With PBE, we obtain for TaVSe$_{5}$ [I4mm] a magnetic moment per atom of 0.07 μB/atom.

With PBE, we obtain for a 2D sheet of PtZrSSe$_{3}$ (ε$_{biax}$ = +0.75% in plane) (remark: doubtful) an EA of 4.86 eV.